Simulation summary

The neutral point defect v_In (site 2 of 2) in orthorhombic In4TlI5 (Immm, No. 71) (30 atoms per supercell, pure elements as reference) was studied in HSE06 (remark: doubtful: it includes the strain energy of another functional's geometry), where its formation energy E_f equals 0.89 eV. The neutral point defect Ir_Al in trigonal SnAl3IrY3Ge (P3, No. 143) (27 atoms per supercell, pure elements as reference) was studied in r2SCAN, where its formation energy E_f equals 0.20 eV. Within rVV10, the neutral point defect Y_Ba in cubic HfYBa2O6 (Fm-3m, No. 225) (40 atoms per supercell, pure elements as reference) (remark: doubtful: it includes the strain energy of another functional's geometry) is found to have a formation energy E_f of -0.84 eV. Within BEEF-vdW, the neutral point defect La_i in monoclinic Zn2Pt3La2 (P2_1/m, No. 11) (28 atoms per supercell, pure elements as reference) (remark: doubtful: it includes the strain energy of another functional's geometry) is found to have a formation energy E_f of 4.12 eV. A neutral C vacancy (site 1 of 2) in GeSi11C2 (Cm) (28-atom cell, from the pure elements) was studied in LDA (remark: doubtful: it includes the strain energy of another functional's geometry), where its formation energy E_f equals 0.64 eV. Within LDA, the neutral point defect In_Cd in spinel In2CdSe4 (Fd-3m, No. 227) (28 atoms per supercell, pure elements as reference) (remark: doubtful: it includes the strain energy of another functional's geometry) is found to have a formation energy E_f of 0.20 eV. Within PET-OMAD-S (machine-learned potential), the neutral point defect Ta_Ti (next to 6 Ta, 4 Ti and 4 W) in monoclinic W2Ta5Ti5 (C2/m, No. 12) (36 atoms per supercell, pure elements as reference) is found to have a formation energy E_f of -0.11 eV. The neutral point defect v_La in tetragonal ZrLaGe (P4/nmm, No. 129) (24 atoms per supercell, pure elements as reference) was studied in SCAN+rVV10 (remark: doubtful: it includes the strain energy of another functional's geometry), where its formation energy E_f equals 3.12 eV. The neutral point defect v_Cu in tetragonal Al4CuMo (I4/mmm, No. 139) (24 atoms per supercell, pure elements as reference) was studied in r2SCAN, where its formation energy E_f equals 1.28 eV. The neutral point defect v_S in monoclinic ZrSSe (P2/m, No. 10) (24 atoms per supercell, pure elements as reference) was studied in r²SCAN+D3(BJ), where its formation energy E_f equals 3.72 eV. The neutral point defect Sn_Pt (8-fold site) in trigonal Sn4Ni3Pt2 (P3m1, No. 156) (36 atoms per supercell, pure elements as reference) was studied in MS-B86bl (remark: doubtful: it includes the strain energy of another functional's geometry), where its formation energy E_f equals 1.70 eV. Within r²SCAN+rVV10, the neutral point defect Sc_i in monoclinic Sc6As5Se (C2/m, No. 12) (36 atoms per supercell, pure elements as reference) (remark: doubtful: it includes the strain energy of another functional's geometry) is found to have a formation energy E_f of 4.23 eV. The neutral point defect Li_i in orthorhombic PdK2O2 (Cmc2_1, No. 36) (30 atoms per supercell, pure elements as reference) was studied in r²SCAN+D3(BJ), where its formation energy E_f equals 1.04 eV. Within PET-OMat-S (machine-learned potential), a neutral Ca-on-Pd antisite in CaPdCuGa (R3m) (32-atom cell, from the pure elements) is found to have a formation energy E_f of 1.49 eV. The neutral point defect Ta_Cr in tetragonal CrTa3 (P4/mmm, No. 123) (32-atom host supercell, Cr-rich regime) was studied in PET-OMat-S (machine-learned potential), where its formation energy E_f equals 0.43 eV. Within MS0, the neutral point defect Al_In (site 2 of 4) in monoclinic Al2In2N3As (Pm, No. 6) (32 atoms per supercell, pure elements as reference) (remark: doubtful: it includes the strain energy of another functional's geometry) is found to have a formation energy E_f of -2.25 eV. Within GAM, the neutral point defect Ga_La in tetragonal GaNi3La2Ge4 (P-4m2, No. 115) (30 atoms per supercell, pure elements as reference) (remark: doubtful: it includes the strain energy of another functional's geometry) is found to have a formation energy E_f of 2.90 eV. Within r2SCAN, the neutral point defect v_Pt in monoclinic In3Pt2Y2 (C2/m, No. 12) (28 atoms per supercell, pure elements as reference) is found to have a formation energy E_f of 2.32 eV. The neutral point defect v_Pd in tetragonal GaPd2Y2 (P4/mbm, No. 127) (30 atoms per supercell, pure elements as reference) was studied in r2SCAN, where its formation energy E_f equals 1.40 eV. Within optB88-vdW, a neutral Hf vacancy (13-fold site) in Hf6PtIn2 (P-62m) (27-atom cell, from the pure elements) (remark: doubtful: it includes the strain energy of another functional's geometry) is found to have a formation energy E_f of 1.97 eV. The neutral point defect v_Sc (12-fold site) in monoclinic Sc5NCl8 (C2/m, No. 12) (28 atoms per supercell, pure elements as reference) was studied in LDA (remark: doubtful: it includes the strain energy of another functional's geometry), where its formation energy E_f equals 2.94 eV. Within r2SCAN, the neutral point defect Si_Al in orthorhombic Al2Fe5Si (Fmmm, No. 69) (32 atoms per supercell, pure elements as reference) (remark: doubtful: it includes the strain energy of another functional's geometry) is found to have a formation energy E_f of -0.26 eV. The neutral point defect v_Al (site 1 of 2) in hexagonal Al3Ni2Y (P6/mmm, No. 191) (36 atoms per supercell, pure elements as reference) was studied in PET-OMAD-S (machine-learned potential), where its formation energy E_f equals 2.63 eV. The neutral point defect Te_i in tetragonal ordered Cd0.2Zn0.8Te (I-4, No. 82) (30 atoms per supercell, pure elements as reference) was studied in r2SCAN, where its formation energy E_f equals 2.48 eV. Within HSE06, the neutral point defect v_Cd (site 5 of 6) in monoclinic ordered Mg0.25Cd0.75S0.75Te0.25 (Cm, No. 8) (32 atoms per supercell, pure elements as reference) (remark: doubtful: it includes the strain energy of another functional's geometry) is found to have a formation energy E_f of 4.20 eV. Within AM05, the neutral point defect Mn_Pd in tetragonal Al2PdMn (P4/mmm, No. 123) (32 atoms per supercell, pure elements as reference) (remark: doubtful: it includes the strain energy of another functional's geometry) is found to have a formation energy E_f of 1.81 eV. The neutral point defect Co_Zn in tetragonal ZnPd6Co (P4/mmm, No. 123) (32 atoms per supercell, pure elements as reference) was studied in r2SCAN (remark: doubtful: the run may have ended in a false, metastable or unconverged electronic or spin state), where its formation energy E_f equals 1.44 eV. The neutral point defect B_i in orthorhombic Nb5B2As (Fmmm, No. 69) (32 atoms per supercell, pure elements as reference) was studied in HSE06 (remark: doubtful: it includes the strain energy of another functional's geometry), where its formation energy E_f equals 2.41 eV. The neutral point defect Sc_Ag in tetragonal ZnAgAu2Sc2Mg2 (P-4m2, No. 115) (32 atoms per supercell, pure elements as reference) was studied in r2SCAN, where its formation energy E_f equals 0.85 eV. The neutral point defect v_Si (site 3 of 8) in monoclinic Si2CGe (Pm, No. 6) (32 atoms per supercell, pure elements as reference) was studied in r2SCAN (remark: doubtful), where its formation energy E_f equals 1.46 eV. The neutral point defect v_In (site 3 of 3) in triclinic Al3In3PAs5 (P1, No. 1) (36 atoms per supercell, pure elements as reference) was studied in PBEsol, where its formation energy E_f equals 3.20 eV. Within PET-OMat-S (machine-learned potential), the neutral point defect Ta_Co (site 1 of 4) in tetragonal Co12MoNb2Ta (I4mm, No. 107) (32 atoms per supercell, pure elements as reference) is found to have a formation energy E_f of 1.03 eV.